With r2SCAN meta-GGA, we obtain for P replacing Al at the coincidence-site interface joining the (111) face of Al₃Sc to the Si-terminated (111) face of 3C-SiC (most stable site, one solute atom per 1.16 nm², matched at 4:13 surface cells, rotated by 13.9°, SiC strained by 4.1% and 4.1%) (remark: an idealized interface, with no sites tried inside the SiC) a shortest P-Si distance from the solute of 2.29 Å, a shortest P-Al distance from the solute of 2.48 Å, a shortest P-Sc distance from the solute of 2.74 Å, a Bader charge of the P solute of -2.00 e, a Hirshfeld magnetic moment of the P solute of 0.00 μB and a Voronoi volume of the P solute of 17.7 Å³.